Simulation summary

## Mn substituting for Ti at the (113) twin boundary in C54 TiSi$_{2}$, solute density 1.4 per nm², axis labels chosen so that a < b < c
r²SCAN results
min. Mn-Si interatomic distance, d$_{min}$: 2.33 angstrom
q$_{Bader}$(Mn solute): 0.06 e
additional expansion perpendicular to the boundary plane vs. the clean boundary: -0.03 angstrom